Simulation summary

Task: estimate the binary-encounter-Bethe (BEB) theory on Hartree-Fock orbitals with an ωB97M-V threshold result for gaseous BBr2I (name: dibromoiodoborane) (remark: this method missed its lab check).
Answer: peak electron-impact TICS 14.2 Å²

Task: estimate the binary-encounter-Bethe (BEB) theory on G0W0 levels//ωB97X-D3(BJ) result for gaseous Sn(SMe)4 (name: tetrakis(methanethiolato)tin) (remark: this method missed its lab check).
Answer: peak electron-impact TICS 33.3 Å²

Task: estimate the binary-encounter-Bethe (BEB) theory on G0W0 levels//ωB97X-D3(BJ) result for gaseous TaFCl3 (name: trichlorofluorotantalum) (remark: not checked against measurements).
Answer: peak electron-impact TICS 15.5 Å² and peak position of the electron-impact ionization cross section 74 eV

Q: What does binary-encounter-Bethe (BEB) theory on G0W0 levels//ωB97X-D3(BJ) give for gaseous InH2(OH2) (name: aquadihydridoindium) (remark: this method missed its lab check)?
A: The peak electron-impact TICS is 8.31 Å².

Task: estimate the binary-encounter-Bethe (BEB) theory on G0W0 levels//ωB97X-D3(BJ) result for gaseous GaMe(tBu) (name: (tert-butyl)(methyl)gallium) (remark: this method missed its lab check).
Answer: peak electron-impact TICS 19.0 Å²

Q: What does binary-encounter-Bethe (BEB) theory on Hartree-Fock orbitals with an ωB97M-V threshold give for gaseous Sb(NEtMe)2(OH) (name: bis(ethylmethylamido)(hydroxo)antimony) (remark: this method missed its lab check)?
A: The peak electron-impact TICS is 26.0 Å².

Q: What does binary-encounter-Bethe (BEB) theory on G0W0 levels//ωB97X-D3(BJ) give for gaseous GeHMe (name: hydrido(methyl)germanium) (remark: this method missed its lab check)?
A: The peak electron-impact TICS is 7.93 Å².

Task: estimate the binary-encounter-Bethe (BEB) theory on Hartree-Fock orbitals with an ωB97M-V threshold result for gaseous W(CO)4(thf) (name: tetracarbonyl(tetrahydrofuran)tungsten) (remark: not checked against measurements).
Answer: peak electron-impact TICS 26.9 Å² and peak position of the electron-impact ionization cross section 84 eV

Q: What does binary-encounter-Bethe (BEB) theory on G0W0 levels//ωB97X-D3(BJ) give for gaseous NbF3 (name: niobium trifluoride) (remark: not checked against measurements; a ground state's spin is unsure)?
A: The peak electron-impact TICS is 8.23 Å² and the peak position of the electron-impact ionization cross section is 102 eV.

Q: What does binary-encounter-Bethe (BEB) theory on G0W0 levels//ωB97X-D3(BJ) give for gaseous NbS (name: niobium monosulfide) (remark: not checked against measurements)?
A: The peak electron-impact TICS is 11.6 Å² and the peak position of the electron-impact ionization cross section is 54 eV.

Q: What does binary-encounter-Bethe (BEB) theory on G0W0 levels//ωB97X-D3(BJ) give for gaseous TeOF4 (name: tetrafluorooxotellurium) (remark: this method missed its lab check)?
A: The peak electron-impact TICS is 9.31 Å².

Q: What does binary-encounter-Bethe (BEB) theory on Hartree-Fock orbitals with an ωB97M-V threshold give for gaseous Se(NHMe)2 (name: bis(methylamido)selenium) (remark: this method missed its lab check)?
A: The peak electron-impact TICS is 14.1 Å².

Q: What does binary-encounter-Bethe (BEB) theory on Hartree-Fock orbitals with an ωB97M-V threshold give for gaseous Si(NEt2)(OMe)2 (name: (diethylamido)dimethoxosilicon) (remark: this method missed its lab check)?
A: The peak electron-impact TICS is 23.8 Å².

Q: What does binary-encounter-Bethe (BEB) theory on Hartree-Fock orbitals with an ωB97M-V threshold give for gaseous AlF3(thf) (name: trifluoro(tetrahydrofuran)aluminium) (remark: this method missed its lab check)?
A: The peak electron-impact TICS is 14.8 Å².

Q: What does binary-encounter-Bethe (BEB) theory on G0W0 levels//ωB97X-D3(BJ) give for gaseous AsCl2(OiPr) (name: dichloro(isopropoxy)arsine) (remark: this method missed its lab check)?
A: The peak electron-impact TICS is 20.6 Å².

Q: What does binary-encounter-Bethe (BEB) theory on G0W0 levels//ωB97X-D3(BJ) give for gaseous B(OiPr) (name: isopropoxoboron) (remark: this method missed its lab check)?
A: The peak electron-impact TICS is 11.6 Å².

Task: estimate the binary-encounter-Bethe (BEB) theory on Hartree-Fock orbitals with an ωB97M-V threshold result for gaseous TeOF2 (name: difluorooxotellurium) (remark: this method missed its lab check).
Answer: peak electron-impact TICS 6.69 Å²

Task: estimate the binary-encounter-Bethe (BEB) theory on G0W0 levels//ωB97X-D3(BJ) result for gaseous SiMe3(dmae) (name: (2-dimethylaminoethoxy)trimethylsilane) (remark: this method missed its lab check).
Answer: peak electron-impact TICS 28.9 Å²

Task: estimate the binary-encounter-Bethe (BEB) theory on G0W0 levels//ωB97X-D3(BJ) result for gaseous B(NMe2)2 (name: bis(dimethylamido)boron) (remark: this method missed its lab check).
Answer: peak electron-impact TICS 19.3 Å²

Task: estimate the binary-encounter-Bethe (BEB) theory on G0W0 levels//ωB97X-D3(BJ) result for gaseous SeMe(NEt2) (name: (diethylamido)(methyl)selenium) (remark: this method missed its lab check).
Answer: peak electron-impact TICS 22.4 Å²

Q: What does binary-encounter-Bethe (BEB) theory on G0W0 levels//ωB97X-D3(BJ) give for gaseous ZrF2(OH)2 (name: difluorodihydroxozirconium) (remark: not checked against measurements)?
A: The peak electron-impact TICS is 10.4 Å² and the peak position of the electron-impact ionization cross section is 100 eV.

Q: What does binary-encounter-Bethe (BEB) theory on Hartree-Fock orbitals with an ωB97M-V threshold give for gaseous PdCpH (name: (cyclopentadienyl)hydridopalladium) (remark: not checked against measurements)?
A: The peak electron-impact TICS is 16.7 Å² and the peak position of the electron-impact ionization cross section is 76 eV.

Task: estimate the binary-encounter-Bethe (BEB) theory on G0W0 levels//ωB97X-D3(BJ) result for gaseous CuCl(PMe3) (name: chloro(trimethylphosphine)copper) (remark: not checked against measurements).
Answer: peak electron-impact TICS 19.6 Å² and peak position of the electron-impact ionization cross section 81 eV

Q: What does binary-encounter-Bethe (BEB) theory on G0W0 levels//ωB97X-D3(BJ) give for gaseous Pt(OH)(dmap) (name: (1-dimethylamino-2-propoxo)(hydroxo)platinum) (remark: not checked against measurements)?
A: The peak electron-impact TICS is 28.6 Å² and the peak position of the electron-impact ionization cross section is 76 eV.

Q: What does binary-encounter-Bethe (BEB) theory on Hartree-Fock orbitals with an ωB97M-V threshold give for gaseous B(NH2)2 (name: diamidoboron) (remark: this method missed its lab check)?
A: The peak electron-impact TICS is 7.11 Å².

Task: estimate the binary-encounter-Bethe (BEB) theory on Hartree-Fock orbitals with an ωB97M-V threshold result for gaseous Mg(SH) (name: (sulfanyl)magnesium) (remark: this method missed its lab check).
Answer: peak electron-impact TICS 8.17 Å²

Task: estimate the binary-encounter-Bethe (BEB) theory on G0W0 levels//ωB97X-D3(BJ) result for gaseous InCl2(dmae) (name: dichloro(2-dimethylaminoethoxo)indium) (remark: this method missed its lab check).
Answer: peak electron-impact TICS 25.6 Å²

Q: What does binary-encounter-Bethe (BEB) theory on Hartree-Fock orbitals with an ωB97M-V threshold give for gaseous Se(OH)(OEt) (name: ethoxo(hydroxo)selenium) (remark: this method missed its lab check)?
A: The peak electron-impact TICS is 12.1 Å².

Q: What does binary-encounter-Bethe (BEB) theory on Hartree-Fock orbitals with an ωB97M-V threshold give for gaseous AlH3(PMe3) (name: trihydrido(trimethylphosphine)aluminium) (remark: this method missed its lab check)?
A: The peak electron-impact TICS is 16.2 Å².

Q: What does binary-encounter-Bethe (BEB) theory on G0W0 levels//ωB97X-D3(BJ) give for gaseous Ge(OH)(Me-amd) (name: (N,N'-dimethylacetamidinato)(hydroxo)germanium) (remark: this method missed its lab check)?
A: The peak electron-impact TICS is 21.2 Å².

Q: What does binary-encounter-Bethe (BEB) theory on G0W0 levels//ωB97X-D3(BJ) give for gaseous Nb(O)H2 (name: dihydridooxoniobium) (remark: not checked against measurements)?
A: The peak electron-impact TICS is 7.81 Å² and the peak position of the electron-impact ionization cross section is 72 eV.

Q: What does binary-encounter-Bethe (BEB) theory on Hartree-Fock orbitals with an ωB97M-V threshold give for gaseous SnCl3(dmae) (name: trichloro(2-dimethylaminoethoxo)tin) (remark: this method missed its lab check)?
A: The peak electron-impact TICS is 25.1 Å².